Simulation summary

Compound  Space group  Case  Functional  Result
stibnite antimony trisulfide  Pnma, no. 62  Mn_{Sb} defect (5-fold site), site fraction 1/16  HSE06+D3(BJ)  computed ε(lowest unoccupied) − ε(highest occupied) 0.759 eV; total spin moment ms of the cell 4 μ_B; highest spin magnetic moment among all atomic sites 3.920 μ_B
Al6As3Ga12N13O2  Cm, no. 8  near configuration  r2SCAN+D4  DOS within ~0.4 eV of EF 0.078 states/eV per atom